Simulation summary

Crystal; Space group; Functional; a [angstrom]; ρ [g cm⁻³]; Mean nearest-neighbour (NN) spacing [angstrom]
ordered RbTa0.5Nb0.5O3; Fm-3m, No. 225; r2SCAN; 8.080; 6.809; 2.187